Simulation summary

[r2SCAN meta-GGA] Ti₂NbRe (Fm3̄m, #225): share of sunlight that a flat surface absorbs = 34 %, transmittance of daylight through a film 10 nm thick = 27 %, plasmonic quality −ε1/ε2 at 633 nm = 0.00, reflectance at 633 nm = 47 %, mean ε2 of the transitions between bands from 800 to 2500 nm = 39.9, mean absorption of a small sphere in water from 700 to 1350 nm = 5.6 μm² per μm³
[r2SCAN meta-GGA] TaCoZn₂ (Fm3̄m, #225): share of sunlight that a flat surface absorbs = 44 %, transmittance of daylight through a film 200 nm thick = 0.00 %, plasmonic quality −ε1/ε2 at 555 nm = 0.00, reflectance at 555 nm = 51 %
[r2SCAN meta-GGA] Co3Ga4 (Im-3m): share of sunlight that a flat surface absorbs = 45 %, transmittance of daylight through a film 10 nm thick = 37 %, plasmonic quality −ε1/ε2 at 555 nm = 0.17, reflectance at 555 nm = 49 %
[r²SCAN+D4] ZrTe₂Se (P2₁/m, #11): share of sunlight that a flat surface absorbs = 58 %, plasmonic quality −ε1/ε2 at 633 nm = 0.00, reflectance at 633 nm = 45 %, contrast of the reflectance between polarisations at 633 nm = 33 points
[r²SCAN+rVV10] BiTaS₂ (P6₃/mmc, #194): share of sunlight that a flat surface absorbs = 46 %, transmittance of daylight through a film 10 nm thick = 44 %, plasmonic quality −ε1/ε2 at 633 nm = 0.19, reflectance at 633 nm = 47 %, contrast of the reflectance between polarisations at 633 nm = 21 points